monoclinic hafnia, Li_Hf, charge -2, spin 1/2, about C1 symmetry, nucleus: Hf with 7 O at 2.04 to 2.22 Å, 2.21 Å from the atom with the most spin by DFT-HSE06 (remark: this charge is never the stable one; the isotropic part lacks core polarization) -> isotropic ¹⁷⁷Hf hyperfine coupling a -17.7 MHz, axial ¹⁷⁷Hf hyperfine coupling b (A∥ = a + 2b) -0.75 MHz